First-principles data

## BaRhSn4 [Cmcm, orthorhombic]
DFT-r2SCAN results
mean Bader charge (Ba): 1.18 e
mean Bader charge (Rh): -0.99 e
mean Bader charge (Sn): -0.05 e

## titanium dichloride (TiCl2) [Pc, monoclinic]
r²SCAN+U+rVV10 results
magnetic moment: 0.0 μB per atom